Simulation summary

Task: estimate the DFT (PBE) result for Mo3Cr3Sn2 in R32 (remark: doubtful: it includes the strain energy of another functional's geometry).
Answer: heat of formation 0.19 eV per atom

Q: What does DFT (PBEsol) give for AgNiAu2 in F-43m, no. 216?
A: The heat of formation is 0.13 eV per atom.

Task: estimate the SevenNet-l3i5 (machine-learned potential) result for Hf3W3Si2C4 in P3m1.
Answer: heat of formation -0.39 eV per atom

Task: estimate the DFT (PBEsol) result for InCdSn2 in Fm-3m, no. 225 (remark: doubtful: it includes the strain energy of another functional's geometry).
Answer: heat of formation 0.09 eV per atom

Q: What does PBE+D3(BJ) give for wurtzite InAs in P63mc?
A: The heat of formation is -0.16 eV per atom.
Experiment gives InAs (F-43m) a formation enthalpy of -58.6 kJ/mol (298 K).

Task: estimate the DFT (PBEsol) result for Ni2PdPtGe4 in Pm, no. 6.
Answer: heat of formation -0.44 eV per atom

Q: What does DFT (PBE) give for Ru2ClBr5 in Amm2 (remark: doubtful: it includes the strain energy of another functional's geometry)?
A: The heat of formation is -0.42 eV per atom.

Q: What does DFT (r2SCAN) give for Mg3Cd2Se2Te3 in Cm, no. 8?
A: The heat of formation is -0.97 eV per atom.

Task: estimate the PBE+U result for La2MnIrO6 in P21/c.
Answer: heat of formation -2.74 eV per atom

Task: estimate the PET-MAD-S 1.6 (machine-learned potential) result for Si3Ge3N8 in C2, no. 5.
Answer: heat of formation -0.67 eV per atom

Task: estimate the DFT-LDA result for GeSiCSn in P3m1, no. 156 (remark: doubtful: it includes the strain energy of another functional's geometry).
Answer: heat of formation 0.44 eV per atom

Q: What does AM05 give for Pt10SrBa in P6/mmm, no. 191 (remark: doubtful: it includes the strain energy of another functional's geometry)?
A: The heat of formation is -0.43 eV per atom.

Q: What does PBE+U give for KGd2Cu3S5 in Cmcm?
A: The heat of formation is -1.45 eV per atom.

Q: What does DFT (PBEsol) give for MnTlCs2F6 in Fm-3m, no. 225?
A: The heat of formation is -2.45 eV per atom.

Task: estimate the DFT (PBE) result for Na4SiCS6 in C2, no. 5.
Answer: heat of formation -0.83 eV per atom

Q: What does PET-OMat-S (machine-learned potential) give for B4NPAs2 in Pmm2, no. 25 (remark: doubtful: it includes the strain energy of another functional's geometry)?
A: The heat of formation is 0.29 eV per atom.